DFT-PBEsol run on ZrNb3C4 [R-3m], neutral Zr-on-Nb antisite (site 1 of 2), 32-atom cell finished: electronic density of states near the Fermi level (within about 0.4 eV) = 0.323 states/eV per atom
DFT-PBEsol run on Ta7WC4 [Pm, #6], neutral Ta vacancy defect (site 3 of 7), 24-atom cell, from the pure elements finished: E_form = 5.50 eV
r2SCAN+D3(BJ)-ATM run on YHOSe [P21/m, #11], (100) face, 15.4 Å film finished: electron affinity = 2.86 eV
hybrid DFT (HSE06) run on LaGe [Cmcm] finished: theoretical band-gap energy = 0.00 eV; vs observed: LaGe (Pnma): band gap 0 eV (metallic, no gap)
HISS run on FrNa2SbS4 [I-42m, #121], (100) face, 3.7 Å film finished: electron affinity = 3.01 eV
hybrid DFT (HSE06) run on Ti4C2SbP [P-6m2, #187], (11-20) face, 4.8 Å film finished: electronic density of states near the Fermi level (within about 0.2 eV) = 0.263 states/eV per atom
hybrid DFT (HSE06) run on Sr2SnO4 [Cmce], Re substituting for Sn, 1 in 4 (remark: doubtful: two programs disagree under PBEsol) finished: largest local spin magnetic moment μ_spin = 1.720 Bohr magnetons
r2SCAN+rVV10 run on Y2Pd4GaGe3 [C222, #21], Ge-site Bi (4-fold site), 1 in 9 (remark: doubtful: it includes the strain energy of another functional's geometry) finished: substitution energy E_sub = 1.10 eV
DFT (r2SCAN) run on TaNb2Co9 [R-3m, #166], (0001) face, 6.2 Å film (remark: doubtful) finished: surface formation energy = 2.48 J m-2
DFT (r2SCAN) run on Au3Zn [Pm-3m, #221] finished: lattice parameter along the a axis = 4.056 angstrom, crystal density = 16.33 g/cc, average nearest-neighbor distance ⟨d_NN⟩ = 2.868 angstrom, average bond length from Zn to its 12 closest atoms = 2.868 angstrom
PBEsol+DMFT run on TaNb2VN4 [P-6m2, #187] finished: long-time d-shell moment in the paramagnet (maximum over sites) = 0.000 Bohr magnetons, largest instantaneous d-shell magnetic moment = 1.684 Bohr magnetons
r2SCAN+rVV10 run on Co3Pt4Ni [I4/mmm, #139], neutral Co vacancy defect (next to 4 Ni and 8 Pt), 32-atom cell, from the pure elements finished: E_form = 1.21 eV
hybrid DFT (HSE06) run on Rb2ZnAsH [P21/m, #11], (010) face, 8.4 Å film finished: surface formation energy = 0.40 J m-2
DFT-PBEsol run on Hf3AlCN [P-3m1, #164], C-site B, 1 in 8 (remark: doubtful: the average over energy may be far from the value at the Fermi level itself, and can even change the other way) finished: electronic density of states near the Fermi level (within about 0.4 eV) = 0.359 states/eV per atom
hybrid DFT (HSE06) run on Sr2CaI6, two-dimensional crystal finished: lattice parameter along the a axis = 4.720 angstrom, unit-cell edge length b = 24.60 angstrom, height difference Δz between the highest and lowest atoms = 3.604 angstrom
DFT (r2SCAN) run on Pd3Se2 [Cmcm, #63] finished: electronic density of states near the Fermi level (within about 0.2 eV) = 0.592 states/eV per atom